Calculated properties

- PbF2 (111) covered by Au (110), fit 2: r2SCAN+rVV10 (remark: this method failed a lab check: work of separation) ideal work of separation 0.599 J/m^2
- LuNiSb (110) covered by GaP (110): r2SCAN+rVV10 ideal work of separation 1.52 J/m^2, minimum distance across the interface d_min 2.29 Å, interface dipole potential step ΔV 0.884 eV
- InSb (110) covered by CaCN2 (01-12): r2SCAN+rVV10 ideal work of separation 0.327 J/m^2, minimum distance across the interface d_min 2.36 Å, interface dipole potential step ΔV -0.759 eV
- Ti3O (0001) covered by Sc2C (0001): r2SCAN+rVV10 ideal work of separation 3.17 J/m^2, minimum distance across the interface d_min 2.93 Å, Φ(Sc2C) − Φ(Ti3O) -0.520 eV
- P-3m1 BaMg2As2(10-11) on P-3m1 SrMg2As2(10-11): r2SCAN+rVV10 ideal work of separation 1.26 J/m^2, minimum distance across the interface d_min 2.68 Å, interface dipole potential step ΔV -0.348 eV
- BaSe (100) covered by LiCl (100): r2SCAN+rVV10 ideal work of separation 0.337 J/m^2, minimum distance across the interface d_min 2.60 Å, interface dipole potential step ΔV 0.805 eV
- Cu3NbSe4 (110) covered by cubic La2O3 (110): r2SCAN+rVV10 ideal work of separation 0.954 J/m^2, minimum distance across the interface d_min 1.86 Å, interface dipole potential step ΔV -1.51 eV
- Fm-3m TiN(100) on I-42d CdSnP2(100): r2SCAN+rVV10 (remark: this method failed a lab check: work of separation) ideal work of separation 0.802 J/m^2